DFT results

Crystal; System; Theory; Remark; Result
pristine C54-TiSi2(001); "reaction [C4H7O]* + Hf(NMe2)4 → NMe2* + [C4H7O]Hf(NMe2)3* (Hf(NMe2)4 = tetrakis(dimethylamido)hafnium) at a full inhibitor layer of butanal (bound by butanal → C4H7O* + H*; 3.8 per nm²), surface cell area 1.57 nm², p = 10 Pa"; transition-state theory on optB88-vdW//r2SCAN+rVV10; "not checked against measurements; from a constrained structure, not a true saddle; other bonds change too; the product can fall back, so it assumes a further step that takes 1 s; the slab has a lower form; with estimated vibrations"; "log10 of the site-normalised net rate (s⁻¹) at 150 °C, parallel reactions not considered -17.2; log10 of the site-normalised net rate (s⁻¹) at 250 °C, parallel reactions not considered -17.5; log10 of the site-normalised net rate (s⁻¹) at 350 °C, parallel reactions not considered -17.7"
amorphous Si3N4, surface groups: 4.3 NH2/nm² + 4.3 NH/nm²; reaction CF3COOH → C2O2F3* + H*, surface cell area 1.16 nm², p = 10 Pa; transition-state theory on ωB97M-V//r2SCAN+rVV10; "r2SCAN+rVV10 missed its lab check on sticking probabilities; its edge-sharing tetrahedra may be unusually reactive; no saddle was found; one patch of a glass that a learned potential made; the product can fall back, so it assumes a further step that takes 1 s; the slab has a lower form"; "log10 of the site-normalised net rate (s⁻¹) at 150 °C, parallel reactions not considered 1.4; log10 of the site-normalised net rate (s⁻¹) at 250 °C, parallel reactions not considered -1.5; log10 of the site-normalised net rate (s⁻¹) at 350 °C, parallel reactions not considered -3.4; log10 of the site-normalised net rate (s⁻¹) at 450 °C, parallel reactions not considered -4.8"
bare Ru(0001) slab; reaction HCOOH → CHO2* + H* (by C-H scission), surface cell area 1.01 nm², p = 10 Pa; transition-state theory on r2SCAN+rVV10; "this method missed its lab check on sticking probabilities; a lower path may exist; assumes that the H is carried off; the saddle may be that of another motion"; "log10 of the site-normalised net rate (s⁻¹) at 150 °C, parallel reactions not considered 4.6; log10 of the site-normalised net rate (s⁻¹) at 250 °C, parallel reactions not considered 4.5; log10 of the site-normalised net rate (s⁻¹) at 350 °C, parallel reactions not considered 4.4; log10 of the site-normalised net rate (s⁻¹) at 450 °C, parallel reactions not considered 4.1"
bare W(110) slab; "reaction SiH2(NEt2)2 → SiH(NEt2)2* + H* (SiH2(NEt2)2 = bis(diethylamino)silane) at a full inhibitor layer of butanethiol (bound by BuSH → C4H9* + S* + ½ H2; 2.7 per nm²), surface cell area 1.48 nm², p = 10 Pa"; transition-state theory on optB88-vdW//r2SCAN+rVV10; "not checked against measurements; assumes that the H is carried off; from a constrained structure, not a true saddle; the inhibitors move aside, over an unknown barrier; the top may be a constrained point on the way into the layer; with estimated vibrations"; "log10 of the site-normalised net rate (s⁻¹) at 150 °C, parallel reactions not considered -3.7; log10 of the site-normalised net rate (s⁻¹) at 250 °C, parallel reactions not considered -3.6; log10 of the site-normalised net rate (s⁻¹) at 350 °C, parallel reactions not considered -3.4"
a-Al2O3 with a surface OH coverage of 7.2 per nm²; "reaction [C2H3O2]* + Ru(tmm)(CO)3 → [C2H3O2]Ru(tmm)(CO)2* + CO (Ru(tmm)(CO)3 = tricarbonyl(trimethylenemethane)ruthenium) at a full inhibitor layer of acetic acid (bound by AcOH + OH* → C2H3O2* + H2O; 5.4 per nm²), less one molecule per cell,, surface cell area 1.11 nm², p = 10 Pa"; transition-state theory on rev-vdW-DF2//r2SCAN+rVV10; "not checked against measurements; an unconfirmed saddle; one patch of a glass that a learned potential made; the reference layer relaxed to a lower form; the slab has a lower form; with estimated vibrations"; "log10 of the site-normalised net rate (s⁻¹) at 150 °C, parallel reactions not considered -18.6; log10 of the site-normalised net rate (s⁻¹) at 250 °C, parallel reactions not considered -15.3; log10 of the site-normalised net rate (s⁻¹) at 350 °C, parallel reactions not considered -13.1"
Cu2O(100) surface bearing 5.6 bridging OH groups per nm², representing the native oxide of copper; "reaction C3H9OSi* + H* → C3H10OSi at a full inhibitor layer of (dimethylamino)trimethylsilane (bound by SiMe3(NMe2) + H* → SiC3H9* + C2H7N; 2.8 per nm²), surface cell area 1.43 nm²"; transition-state theory on optB88-vdW//r2SCAN+rVV10; "r2SCAN+rVV10 missed its lab check on layers' densities and losses; a lower path may exist; an unconfirmed saddle; with estimated vibrations"; "log10 of the site-normalised net rate (s⁻¹) at 150 °C, parallel reactions not considered -16.3; log10 of the site-normalised net rate (s⁻¹) at 250 °C, parallel reactions not considered -9.5; log10 of the site-normalised net rate (s⁻¹) at 350 °C, parallel reactions not considered -4.9; log10 of the site-normalised net rate (s⁻¹) at 450 °C, parallel reactions not considered -1.7"
amorphous SiO2 with 4.1 OH per nm²; "reaction [C4H9O3P]H* + Ru(EtCp)(dmpd) → [C4H9O3P]Ru(EtCp)* + Hdmpd (Ru(EtCp)(dmpd) = (2,4-dimethylpentadienyl)(ethylcyclopentadienyl)ruthenium) at a full inhibitor layer of butylphosphonic acid (bound by BuPO3H2 + OH* → PC4H10O3* + H2O; 3.4 per nm²), less one molecule per cell,, 1.45 nm² cell, gas at 10 Pa"; transition-state theory on r2SCAN+rVV10; "not checked against measurements; from a constrained structure, not a true saddle; one patch of a glass that a learned potential made; the slab has a lower form; with estimated vibrations"; "log10 of the site-normalised net rate (s⁻¹) at 150 °C, parallel reactions not considered -2.3; log10 of the site-normalised net rate (s⁻¹) at 250 °C, parallel reactions not considered -2.4; log10 of the site-normalised net rate (s⁻¹) at 350 °C, parallel reactions not considered -1.9"
bare TiN(100) slab; "reaction Ru(EtCp)2 → C14H17Ru* + H* (by C-H scission, on the surface's metal atoms; Ru(EtCp)2 = bis(ethylcyclopentadienyl)ruthenium) at a full inhibitor layer of benzotriazole (bound by benzotriazole → C6H4N3* + ½ H2; 5.0 per nm²), less one molecule per cell,, surface cell area 1.78 nm², p = 10 Pa"; transition-state theory on optB88-vdW//r2SCAN+rVV10; "not checked against measurements; from a constrained structure, not a true saddle; the final products' energy is unknown; with estimated vibrations"; "log10 of the site-normalised net rate (s⁻¹) at 150 °C, parallel reactions not considered -33.6; log10 of the site-normalised net rate (s⁻¹) at 250 °C, parallel reactions not considered -27.4; log10 of the site-normalised net rate (s⁻¹) at 350 °C, parallel reactions not considered -23.1"